Computed values

Formula & Space group & System & Theory & Remark & Result \\
\hline
PuSb$_2$ & Cmce & - & optPBE-vdW & - & density of states within about 0.4 eV of the Fermi energy 2.274 states/eV per atom; spin polarization near the Fermi level 81.18 %; maximum local spin moment 5.034 μB \\
Hf$_3$ZrN$_4$ & R3m & neutral missing hafnium atom (site 1 of 3), supercell size: 32 atoms & r2SCAN & - & density of states within about 0.4 eV of the Fermi energy 0.283 states/eV per atom \\
Sc$_6$CuTe$_2$ & P$\bar{6}$2m & - & PBEsol & - & density of states within about 0.4 eV of the Fermi energy 1.116 states/eV per atom; Hill-averaged shear modulus G$_H$ 47.33 GPa; Young's modulus E in the Hill approximation 118.3 GPa; elastic tensor component C$_{11}$ 140.5 GPa; elastic tensor component C$_{12}$ 58.61 GPa; elastic tensor component C$_{13}$ 48.74 GPa \\
CeAgCd2 & Fm-3m & neutral Ag-on-Cd antisite, 32-atom cell & PBEsol & - & density of states within about 0.4 eV of the Fermi energy 2.457 states/eV per atom; spin polarization near the Fermi level 54.86 %; maximum local spin moment 0.663 μB \\
Y$_3$Rh$_2$AuIn$_3$ & P31m & - & SCAN+rVV10 & - & density of states within about 0.4 eV of the Fermi energy 0.604 states/eV per atom \\
SrPt$_3$Si$_2$ & P6$_3$/mmc & gold incorporated on the platinum sublattice (7-fold site), 1 in every 18 substituted & HSE06 & doubtful & density of states within about 0.4 eV of the Fermi energy 0.324 states/eV per atom \\
Hf$_2$Nb$_2$S$_7$Te & Cm & arsenic incorporated on the sulfur sublattice (site 2 of 7), 1 in every 14 substituted & vdW-DF2 & - & density of states within about 0.4 eV of the Fermi energy 0.452 states/eV per atom \\
ScTiMn4 & F-43m & - & PBEsol & - & density of states within about 0.4 eV of the Fermi energy 1.219 states/eV per atom; spin polarization near the Fermi level 18.11 %; maximum local spin moment 0.425 μB \\
HfFeIn$_5$ & Pmmm & - & r2SCAN+rVV10 & - & density of states within about 0.4 eV of the Fermi energy 0.470 states/eV per atom; maximum local spin moment 2.475 μB \\
ZrNbCo$_4$ & F$\bar{4}$3m & - & HSE06 & - & density of states within about 0.4 eV of the Fermi energy 0.583 states/eV per atom; spin polarization near the Fermi level 37.48 %; maximum local spin moment 1.875 μB \\
hcp Ag & P6$_3$/mmc & - & r2SCAN & - & density of states within about 0.4 eV of the Fermi energy 0.268 states/eV per atom \\
CLa2MgMn & P4/mmm & Ge atom occupying a C lattice site, 1 in 6 & BEEF-vdW & - & density of states within about 0.4 eV of the Fermi energy 0.912 states/eV per atom; spin polarization near the Fermi level -13.90 %; cell spin magnetic moment 11.7 μB; maximum local spin moment 2.934 μB \\